Simulation summary

Task: estimate the HSE06 result for tetragonal MgMoPd$_6$ in P4/mmm.
Answer: volume 14.9 Å3/atom